Within HSE06 on r²SCAN+rVV10 geometries, P on the N site at the 180° domain boundary on the (21-30) plane in wurtzite AlN (kinked IDB*, kink spacing 2½ cells, migrating by kink motion, charge state 0, one defect per 82 Å² of wall) (remark: not checked against measurements) is found to have an abs(ΔE) between the two domains of 0.000 eV.

Within HSE06+rVV10 on r²SCAN+rVV10 geometries, one Na atom on free-standing monolayer h-BN with a single B vacancy, at 2% biaxial tension (remark: not checked against measurements; leaving the opening costs more) is found to have an Eb for penetration through the sheet, from the landing site of 2.97 eV.

Li/In co-substituted wurtzite ZnO with cation-site fractions of 16.7% Li and 16.7% In (stress-free, Zn32Li8In8O48 SQS supercell, one configuration) was studied in r²SCAN+rVV10, where its Zn effective coordination number equals 3.9, its mean bond length around Zn equals 1.966 Å, its Li effective coordination number equals 3.9, its mean bond length around Li equals 1.962 Å, its In effective coordination number equals 4.0 and its mean bond length around In equals 2.067 Å.

Within DFT (r2SCAN), Ge-doped 4H-SiC (P6₃mc, 1.0×10²¹ cm⁻³, 2.08% of C sites substituted) (dopants: neutral and periodic, site: quasi-cubic, neighbors: 4 Si, lattice: undoped r2SCAN, site symmetry: 3m, SOC: off) (remark: not checked against measurements; another form is close in energy, and other methods may prefer it) is found to have a change in energy with doping of the lowest level arising from valence band edge splitting of -0.298 eV, a spectral weight (SW) of the lowest of the levels split from the top of the valence band of 42 %, a doping-induced shift of the second-lowest VBM-derived level of 0.330 eV and a spectral weight carried by the second-lowest component of the split valence band maximum of 54 %.

Within r²SCAN molecular dynamics, the recoil ejection of SiHF from the surface of H/Si(100)-(2×1) (1 H per dimer atom) + HF (0.8 nm⁻²) (one run with SiHF recoiling as a unit at an initial 6.135 eV along the outward normal, bound to the surface by 2 Si–Si bonds, its Si starting 1.34 Å below the uppermost atom, 1.18 nm² supercell at 0 K) is found to have a sum of the sphere-projected local magnetic moments on the SiHF at 11.8 fs of 0.00 μ_B, a sum of the sphere-projected local magnetic moments on the SiHF at 22.3 fs of 0.00 μ_B, a sum of the sphere-projected local magnetic moments on the SiHF at 37.3 fs of 0.00 μ_B, a sum of the sphere-projected local magnetic moments on the SiHF at 61.3 fs of 0.25 μ_B, a sum of the sphere-projected local magnetic moments on the SiHF at 106.3 fs of 0.00 μ_B and a sum of the sphere-projected local magnetic moments on the SiHF at 157.3 fs of 0.00 μ_B.

the gas-phase reaction Ti(OtBu)4 + H2S → Ti(OtBu)3(SH) + tBuOH was studied in r²SCAN-D4//PBE0-D3(BJ) (remark: not checked against measurements; the saddle lies below the separated products; the barrier from the reactants' complex may be much higher), where its one-step barrier height in enthalpy at 298 K with respect to the free reactants equals 20.3 kJ mol⁻¹.

The reaction Si-CH3 + NH3 → Si-NH2 + CH4 of one molecule with one Si-CH3 bond in hydrogenated amorphous silicon carbon nitride (SiCN:H) with 39 at.% H (model composition Si36N22C28H54) (for one representative 1.87 Å Si–C bond, attacked Si coordinated by 2 N and 2 C, leaving C by 3 H and 1 Si, at 110°, 111° and 113° to the breaking bond) was studied in rev-vdW-DF2 on r²SCAN+rVV10 geometries (remark: barely checked against measurements; the glass is a bond-switching model; probably about 0.2 eV too low, to judge by coupled cluster on molecules), where its transition-state energy relative to the gas-phase molecule and pristine glass equals 2.00 eV and its transition-state energy above the molecule's lowest state beside the bond equals 1.62 eV.

dissociation of cyclo[C(CH2CH3)CH2CH2CH2CH2]* into cyclo[C(CH2CH3)CH2CH2CH2CH]* and H* on the Ni-terminated (100) slab of δ-Ni2Si (b < a < c) was studied in r²SCAN+rVV10//rev-vdW-DF2 (remark: not checked against measurements), where its energy of reaction with all species adsorbed separately equals -0.39 eV.

Within ωB97M-V/C-PCM//B3LYP-D4, Ge–Si bond scission in Ge(SiH3)(OH)2-SiH3, a molecular model of SiGe, via acidic hydrolysis with H3O⁺ in water (3 more waters included explicitly, 1 mol dm⁻³ etchant, proceeds directly with no adduct) (remark: this method missed its lab check; probably too high, as the hydronium must stay beside the bond; ωB97M-V's barriers for Ge and SiGe are far above those from measured etch rates) is found to have a maximum Gibbs energy rise from the reactants or any minimum to a later transition state at 25 °C of 207.1 kJ mol⁻¹ and a base-10 logarithm of the per-bond Eyring rate in s⁻¹ at 25 °C and an etchant concentration of 1 mol L⁻¹ of -23.5.

Within transition-state theory on optB88-vdW//r²SCAN+rVV10, the reaction CH3O3S* + H2O → MeSO3H + OH* at a full inhibitor layer of methanesulfonic acid (bound by MeSO3H → CH3SO3* + ½ H2; 5.4 per nm²) on bare Cu(111) (1.48 nm² cell, gas at 10 Pa) (remark: r2SCAN+rVV10 missed its lab check on layers' densities and losses; includes a rearrangement of the surface; other bonds change too; the loss may only thin the layer) is found to have a log10 of the net rate per site in s⁻¹ at 150 °C, ignoring competing reactions of -4.5, a log10 of the net rate per site in s⁻¹ at 250 °C, ignoring competing reactions of -2.6, a log10 of the net rate per site in s⁻¹ at 350 °C, ignoring competing reactions of -1.5 and a log10 of the net rate per site in s⁻¹ at 450 °C, ignoring competing reactions of -0.9.

the aqueous equilibrium [CuF2(H2O)4] ⇌ [CuF2(OH)(H2O)]⁻ + 2 H2O + H⁺ was studied in ωB97M-V/C-PCM//B3LYP-D4 with no outer waters and a literature proton hydration energy (remark: the same calculation in ωB97M-V/SMD missed its lab check), where its pKa value at 25 °C equals 10.2.

The reaction [CHO2]* + Mo(CO)6 → [CHO2]Mo(CO)5* + CO at a full inhibitor layer of HCOOH (bound by HCOOH → CHO2* + ½ H2; 7.2 per nm²) on clean (110) surface of molybdenum (1.54 nm² surface unit cell, gas-phase pressure of 10 Pa) was studied in transition-state theory on r²SCAN+rVV10 (remark: not checked against measurements; with estimated vibrations), where its Arrhenius parameter Ea for the rate constant from the adsorbed state at 250 °C equals 1.56 eV, its log₁₀ of the Arrhenius prefactor for the surface reaction starting from the adsorbed state, in s⁻¹, at 250 °C equals 9.0, its log10(k/s⁻¹) from the adsorbed state at 250 °C equals -6.1, its base-10 logarithm of the reverse rate coefficient in s⁻¹ at 250 °C equals 8.0 and its log10 of the reactive sticking probability at 250 °C equals -19.8.

the decomposition of adsorbed SiH3N(C(CH3)(NCH3))(CH3) to adsorbed Me-amd and SiH3 on Si-terminated MnP-type RhSi(011) (lattice parameters b < a < c) (Me-amd: N,N'-dimethylacetamidinate) was studied in r²SCAN+rVV10//rev-vdW-DF2 (remark: not checked against measurements), where its energy of reaction with all species adsorbed separately equals -1.23 eV.

the product complex of the gas-phase ligand exchange Rh(acac)3 + AlH3 → RhH(acac)2 + AlH2(acac) (singlet; acac: acetylacetonate) was studied in ωB97X-D3(BJ), where its r_Rh–O (bond cleaved in the reaction) equals 3.81 Å, its bond order (Mayer) of the Rh–O bond broken on going from reactants to products equals 0.00, its r_Al–H (bond cleaved in the reaction) equals 2.98 Å, its bond order (Mayer) of the Al–H bond broken on going from reactants to products equals 0.00, its distance between the Rh and H atoms that become bonded in the reaction equals 1.48 Å and its bond order (Mayer) of the Rh–H bond formed on going from reactants to products equals 0.96.

Within DFT-PBEsol, P21/c HfO2 co-doped with 6.25% Al and 3.12% Ce on the cation sublattice, charge-compensated by vacancies on 1.56% of O sites (stress-free, Hf29Al2CeO63 SQS supercell, one configuration) (remark: not checked against measurements) is found to have a ΔE relative to the polar Pca2_1 phase of -48.4 meV per formula unit.

A complex of Al at the Ga position and an In vacancy in InGaZnO4 (indium gallium zinc oxide) (P2/m) (Ga and Zn ordered in rows, charge -3, on the In site with 6 O at 2.15 to 2.21 Å, atom: In with 6 O at 2.06 to 2.34 Å, 3.2 Å from the defect) was studied in DFT (r2SCAN), where its net Bader charge on In in the ground state equals 1.93 e and its Bader charge difference Δq of In (defective minus pristine crystal) equals -0.01 e.

A surface Hf atom (bonded to 6 O, and to F of the adsorbate; 1.3 Å below the adsorbate-free surface's top heavy atom; one of 2 alike) beside intact adsorbed WF6 on bare (-111) surface of monoclinic HfO2 (0.76 nm⁻² coverage) was studied in PBEsol ΔSCF on r²SCAN+rVV10 geometries (remark: its lab check passed, but had no case like this; at best metastable, as a reacted form is lower; less sure for a transition metal in a compound), where its hafnium 4f7/2 core-electron binding energy shift (ΔCEBE) from the same level in the substrate equals 0.14 eV.

substitutional Na on the W site in freestanding 2H-WS2 monolayer was studied in hybrid DFT (HSE06) (remark: a lower bound, as the guest's own compounds aren't counted; not checked against measurements), where its neutral dopant formation energy in W-rich conditions with bcc Na as the dopant reference equals 5.82 eV and its neutral dopant formation energy in S-rich conditions with bcc Na as the dopant reference equals 3.08 eV.

Within RPBE, W cluster with 2 atoms on Ti(0001) (putative global minimum, unreacted with the surface) (remark: the same calculation in r2SCAN+rVV10 missed its lab check; the slab's magnetism may be an artefact) is found to have an energy released per atom when isolated adatoms aggregate into the cluster (positive if exothermic) of 0.45 eV, a binding energy of one atom to the rest of the adsorbed cluster, relative to an isolated adatom (positive if bound) of 0.90 eV, a per-atom energy with the bulk metal as zero of 1.80 eV and an average energy per atom needed to remove all atoms of the cluster from the surface to vacuum as free atoms of 5.85 eV.

Within HISS, a N3≡Si• dangling bond near the Si3N4/GaN polar-face interfaces (depth 1.0 Å in a-Si3N4 from interface 2 with the N face (000-1) of GaN) (remark: one site in one model; shallow levels aren't counted) is found to have a stable charge state q at EF = EV (GaN) of 1 e and an equilibrium charge state with EF at the conduction band edge of GaN of -1 e.

an Y atom inserted into amorphous Si3N4 (q = +1, mean over supercells) was studied in r²SCAN+rVV10 on r²SCAN geometries (remark: not checked against measurements; a learned potential made the glass; the guest binds to a flaw of the glass in some cells; a lower path may be missing), where its ΔE‡ for 10 Å migration from the lowest-energy site equals 5.93 eV.

gaseous IrCl(CO)3 (name: tricarbonylchloroiridium) was studied in ωB97M-V//ωB97X-D3(BJ) (remark: not checked against measurements), where its vertical ionization energy equals 9.06 eV, its adiabatic IP equals 8.90 eV, its electron affinity (vertical) equals 1.28 eV, its adiabatic electron affinity (AEA) equals 1.50 eV and its vertical detachment energy (VDE) of the anion equals 1.77 eV.

Within DFT (r2SCAN), an O atom (neighbours Zn at 2.02 Å (which has 4 O), Zn at 2.06 Å (4 O), Zn at 2.09 Å (4 O), In at 2.12 Å (5 O); 2.34 Å from the defect) at an O vacancy (charge +2; the missing O was bonded to 3 In and 2 Zn; nearest metals Zn at 2.2 Å, In at 2.4 Å, In at 2.4 Å, Zn at 2.4 Å and In at 2.6 Å) in amorphous In-Zn-O with In:Zn = 1:2 (remark: such values missed their lab check; a learned potential made the glass) is found to have a ¹⁷O quadrupole coupling constant (C_Q) of 3.50 MHz and an EFG asymmetry parameter η of 0.50.

the Σ9 (111)/(-1-15)[1-10] asymmetric tilt grain boundary in bcc Nb was studied in DFT (r2SCAN) (remark: not checked against measurements; may depend on the cell's size), where its separation energy per unit area with respect to the crystal's relaxed free surfaces equals 3.76 J/m².